First-principles data

With r²SCAN+rVV10, we obtain for Hf2B3Sb (C2/m) (no spin) a ΔE_f of -0.87 eV per atom.